| Compound | Space group | Case | Functional | Remark | Result |
|---|---|---|---|---|---|
| the aqueous equilibrium [Ga(OH)2(H2O)4]⁺ ⇌ [Ga(OH)3(H2O)2] + H2O + H⁺ | - | - | r²SCAN-D4/SMD//B3LYP-D4 with 12 explicit outer waters | the same calculation in ωB97M-V/SMD missed its lab check; the method's mean absolute error on like measurements is 2.6 log units | pKa at 25 °C 4.3 |
| the reaction Al(CH3CH(CH2)CH3)(CH3)* → Al(CH3CH(CH2)CH3)* + CH3* on Al-terminated Al3Ti(110) | - | - | rev-vdW-DF2 | this method puts whole depositions too far uphill | reaction energy (each species adsorbed separately) 0.04 eV |
| first transition state in the aqueous cleavage of the Si-O bond of Si(OSi(OH)3)F2-OSi(OH)3 (a cluster model of SiO2) by HF | - | 3 further explicit waters, etchant at 1 mol/L, associative path; at this point: Si-F forms and H transfer | ωB97M-V/SMD//B3LYP-D4 | - | Si-O Wiberg bond order (bond to the leaving group) 0.72; intrinsic atomic orbital charge on the central Si 2.04 e; intrinsic atomic orbital charge on the leaving O -1.01 e; Si-F Wiberg bond order (forming bond) 0.19 |
| Br_ad on free-standing ML 2H-MoS2 | - | - | HSE | such values missed their lab check | transition level above valence band (+1/0) 0.38 eV; transition level below conduction band (+1/0) 1.84 eV; transition level relative to the vacuum level (+1/0) -5.99 eV; transition level above valence band (0/-1) 1.61 eV; transition level below conduction band (0/-1) 0.62 eV; transition level relative to the vacuum level (0/-1) -4.77 eV |
| thermal ALD of Al3Ta on Al-terminated Al3Ta(110) from Ta((CH3)3CN)(N(CH3)2)3, then Al(CH3)2Cl, then H2 | - | doses: 10 Pa for 2 s then 100 Pa for 10 s then 100 Pa for 10 s, with 5 s purges | a mean-field microkinetic model on RPBE//rev-vdW-DF2 (worse than guessing on published processes) | this model missed its lab check; growth from the precursor alone may be false; the model has no sink for the precursor's carbon, so any that stays limits growth; no growth of Al3Ta; that may be false, as this functional puts deposition too far uphill; the co-reactant alone keeps depositing its own metal; not yet steady | net Al growth per cycle (300 °C) 0.67 atoms/nm²; net Ta growth per cycle (300 °C) 0.00 atoms/nm² |
| the first transition state in the aqueous cleavage of the Zr-O bond of ZrF3-OZr(OH)3 (a cluster model of ZrO2) by HF2⁻ | - | 3 further explicit waters, etchant at 1 mol/L, a path on which the metal first binds the new group; at this point: Zr-F forms and H transfer | ωB97M-V/SMD//B3LYP-D4 | - | Zr-O Wiberg bond order (bond to the leaving group) 1.02; intrinsic atomic orbital charge on the central Zr 1.87 e; intrinsic atomic orbital charge on the leaving O -0.84 e; Zr-F Wiberg bond order (forming bond) 0.05 |
| niobium | Im-3m | vacancy-mediated jump of one Co solute atom into an adjacent vacant Nb site, 2.86 Å hop along (0.5, 0.5, 0.5) in fractional coordinates | RPBE + a wind-force scattering model | the same calculation in r2SCAN missed its lab check; its sign is often wrong in transition metals | electron-wind coefficient K, the wind's effective charge times the resistivity (negative if pushed along the electron flow) (current along the jump) 78 μΩ cm |
| amorphous InGaZnO4 (a-InGaZnO4) | - | O atom (bonded to 1 In, 1 Ga and 1 Zn; 2.96 Å from the defect) at an O vacancy holding one H (charge -1; as H on metal; the missing O was bonded to 1 In, 1 Ga and 1 Zn; nearest metals Zn at 2.0 Å, In at 2.1 Å, Ga at 2.2 Å, Ga at 2.6 Å and Ga at 2.9 Å) | r²SCAN | not checked against measurements; a learned potential made the glass; it may ionize in a larger cell; metals trap two of the electrons, and in HSE06 such forms are almost never as stable as charge +1; without the cell's charged background, about 0.2 eV higher per unit of positive charge; with the core hole its sign may differ | initial-state O 1s binding-energy shift (relative to its element's mean in the defect-free film) -0.26 eV; initial-state O 1s binding-energy shift (relative to the same atom without the defect) -0.16 eV |
| rutile tin dioxide | P42/mnm | Zn on the Sn site next to interstitial H, charge -1, atom: O with 2 Sn at 2.00 to 2.01 Å and 1 Zn at 2.14 Å, 2.1 Å from the defect | HSE06 ΔSCF on r²SCAN geometries | such values missed their lab check | core-level O 1s binding-energy shift (relative to the perfect crystal) -1.25 eV |
| gas-phase reaction RuCp2 + C6H5OH → Ru(OC6H5)Cp + CpH | - | second reactant: a molecular model of a phenolic hydroxyl; surface modeled: an oxidised carbon mask, or a resist | ωB97X-D3(BJ) | - | Ru-C distance (reacting bond in the first reactant) 2.17 Å; Ru-C Mayer bond order (reacting bond in the first reactant) 2.44; Hirshfeld charge on the Ru in the first reactant 0.30 e; H-O distance (reacting bond in the second reactant) 0.96 Å; H-O Mayer bond order (reacting bond in the second reactant) 0.96 |
| gas-phase protolysis Ni(CH2CHCH2)Cp + HCOOH → Ni(HCOO)Cp + CH3CHCH2 | - | - | ωB97X-D3(BJ) | - | Ni-C distance (reacting bond in the first reactant) 1.94 Å; Ni-C Mayer bond order (reacting bond in the first reactant) 1.96; Hirshfeld charge on the Ni in the first reactant 0.10 e; H-O distance (reacting bond in the second reactant) 0.97 Å; H-O Mayer bond order (reacting bond in the second reactant) 0.95 |
| hydroxylated wurtzite ZnO(0001) with 5.6 bridging OH per nm², plus 5.5 HCl per nm² adsorbed on it | - | surface unit cell of 1.08 nm² | r²SCAN+rVV10 | a rebuilt layer, which a real surface needn't reach; the polar slab has an unscreened field | number of broken back bonds in the cell 12 |